Simulation summary

Crystal  Symmetry  System  Functional  Result
YNbS4  I41/a  -  MACE-MPA-0+D3(BJ) (machine-learned potential)  second-order elastic constant C<sub>11</sub> 94.92 GPa; second-order elastic constant C<sub>12</sub> 77.95 GPa; second-order elastic constant C<sub>13</sub> 47.40 GPa; second-order elastic constant C<sub>33</sub> 75.30 GPa; second-order elastic constant C<sub>44</sub> -22.98 GPa
SnSi3O8  Immm  -  r²SCAN  hole effective mass (harmonic mean over directions) 1.347 m_e
AgCu2Al3In  Amm2  -  mBEEF  calculated energy gap 0.00 eV
Ba<sub>3</sub>Ti<sub>2</sub>O<sub>7</sub>  Imm2  -  r2SCANh  calculated energy gap 3.32 eV
MoCu  Pm-3m  -  r²SCAN  theoretical density 9.713 g/cc; mean distance to the closest neighbouring atom 2.607 Å; lattice parameter a 3.010 Å; closest interatomic contact involving molybdenum 2.607 Å
KMnCl3  Pm-3m  -3% biaxial strain in the (111) plane  HISS  m<sub>e</sub>* 0.36 m_e
Sn5SSe5Te4  P3m1  -1% biaxial strain in the (0001) plane  HSE06+D3(BJ)  calculated energy gap 0.00 eV
AgBa<sub>2</sub>Fe<sub>2</sub>N<sub>3</sub>  Cc  -  PBEsol+DMFT  calculated energy gap 0.00 eV